Calculated properties

formula; symmetry; functional; result
Sc₄Pd₃Pt₂; #12; DFT-r2SCAN; "elastic constant (C44) 36.5 GPa; elastic constant (C55) 39.1 GPa; elastic constant (C66) 55.0 GPa; elastic constant (C15) 21.6 GPa; elastic constant (C25) -14.6 GPa; elastic constant (C35) -12.5 GPa"
Na₄CeY₃Se₈; #166; r2SCAN+rVV10; "energy above hull 5 meV/atom; cohesive energy 4.70 eV/atom; density 4.56 g/cm³"
strontium orthogermanate; #33; r2SCAN shifted to the HSE06 gap; "onset of direct absorption at 1 per μm 5.64 eV; computed onset above band gap 0.17 eV; onset of direct absorption at 10 per μm 6.47 eV; direct absorption at 589 nm 0.00 per μm; efficiency of an ideal solar cell 0.5 μm thick by direct absorption 0.0 %"
LiPbLuSe₃; #12; DFT-r2SCAN; "field gradient Vzz (Lu) -1.27 ×10²¹ V/m²; field gradient's asymmetry (Lu) 0.44; quadrupole coupling size (Lu) 107 MHz; highest NQR line (Lu) 22.5 MHz"
ErPdGe; Imm2; DFT-r2SCAN; "shear modulus 51.0 GPa; Young's modulus 133 GPa; Poisson ratio 0.30; density 10.1 g/cm³; hydrostatic bulk modulus 110 GPa; universal anisotropy index 0.23"
Tl₂CuHgBr₆; #12; r2SCAN+rVV10; sizes of spin moments (with spin-orbit coupling, Cu) 0.45 μB
Hf4PtZn3; Pmm2; DFT-r2SCAN; "reflectance (450 nm) 42 %; reflectance (550 nm) 48 %; reflectance (633 nm) 52 %; reflectance (650 nm) 55 %"
digenite (Cu₉S₅); -; DFT-r2SCAN; "states at the Fermi level per eV per atom of its element (Cu 3d) 0.26; states at the Fermi level per eV per atom of its element (S 3p) 0.42"